Crystal  Symmetry  System  Theory  Remark  Result
VFeIrRh  I-4m2  neutral Ir vacancy, 32-atom cell  GGA-PBEsol  doubtful  mean outward relaxation of the nearest neighbours around the defect -0.029 Å; maximum host-atom displacement Δr_max 0.046 Å
Hf₂Cr₃Al  R3̄m  -  r²SCAN  -  lattice parameter a 4.921 Å; c 13.00 Å
ScZr₈  P6/mmm  (101̄0) facet, 7.4 Å thick film  HSE12  -  calculated band gap E_g 0.00 eV
Na3YCl6  R-3  -  PET-MAD-S 1.6+D3(BJ) (machine-learned potential)  -  bulk modulus K 24 GPa
ScRhNiSi₃  C2/m  tin dopant on a silicon site (3-fold site), substitution level 1/24  vdW-DF-cx  -  mean density of states in a window of roughly ±0.4 eV centred on E_F 0.378 states/eV per atom
Hf3NiSi3  C2/m  Ge substituting for Si (next to 7 Hf, 1 Ni and 1 Si), 1 in 18  r²SCAN  -  mean density of states in a window of roughly ±0.4 eV centred on E_F 0.413 states/eV per atom
Sc₄As₃Te  P6₃/mmc  bismuth dopant on an arsenic site (site 1 of 2), dopant: Bi, 4.17%  r²SCAN  -  mean density of states in a window of roughly ±0.4 eV centred on E_F 0.307 states/eV per atom
B2NP  P-4m2  -  GGA-PBEsol  without LO-TO splitting  ω_max(Γ) 974 cm^-1
NaSmSe₂  R3̄m  -  GGA-PBEsol  -  mean density of states in a window of roughly ±0.2 eV centred on E_F 2.310 states/eV per atom; average v_F 0.538 10⁵ m/s; electron spin polarization in an energy window around E_F 99.97 %; maximum site-projected spin moment 5.305 μB
NbIrCu₄  F4̄3m  -  optB86b-vdW  -  mean density of states in a window of roughly ±0.4 eV centred on E_F 0.348 states/eV per atom
TiNb₂Mo₄Al  R3̄m  (101̄0) facet, 5.2 Å thick film  GGA-PBEsol  -  surface energy 2.80 J/m²
ordered SrAuP₀.₅As₀.₅  P6̄m2  neutral antisite gold on the arsenic sublattice, supercell of 24 atoms  HSE  -  calculated gap between the highest occupied and lowest unoccupied levels 0.000 eV
TiMoN  I41md  (110) surface, 4.4 Å film  r2SCAN+rVV10  -  calculated band gap E_g 0.00 eV
UBi₂O₆  P3̄m1  (112̄0) facet, 3.9 Å thick film  CHGNet 0.3.0 (machine-learned potential)  -  surface energy 0.23 J/m²
Mg₄Au₃Cu  R3̄m  -  EAM (force field)  -  elastic constant C11 146.7 GPa; elastic constant C12 78.86 GPa; elastic constant C13 51.44 GPa; elastic constant C33 173.6 GPa; elastic constant C44 16.28 GPa
AgZn₂Ga  P4/mmm  (110) facet, 7.2 Å thick film  GGA-PBEsol  -  surface energy 0.57 J/m²